[BEEF-vdW against the same mixture relaxed again] LiMg5Nb5O17(SO4) (Cc, No. 9), compare: mixture: BEEF-vdW decomposition energy ΔE_d (compound minus competing-phase mixture) = 53 meV/atom
[BEEF-vdW against the same mixture relaxed again] PdCuBe4 (F-43m), compare: mixture: BEEF-vdW decomposition energy ΔE_d (compound minus competing-phase mixture) = -9 meV/atom
[BEEF-vdW against the same mixture relaxed again] Cs3Bi7O9Te3 (P63, No. 173), compare: mixture: BEEF-vdW decomposition energy ΔE_d (compound minus competing-phase mixture) = 31 meV/atom
[BEEF-vdW against the same mixture relaxed again] ZrTaGa4 (C2/m), compare: mixture: BEEF-vdW decomposition energy ΔE_d (compound minus competing-phase mixture) = 57 meV/atom
[BEEF-vdW against the same mixture relaxed again] Y6Hf7P14 (R-3, No. 148), compare: mixture: BEEF-vdW decomposition energy ΔE_d (compound minus competing-phase mixture) = 34 meV/atom
[BEEF-vdW against the same mixture relaxed again] BeAl2SnN4 (Pmn21, No. 31), compare: mixture: BEEF-vdW decomposition energy ΔE_d (compound minus competing-phase mixture) = 98 meV/atom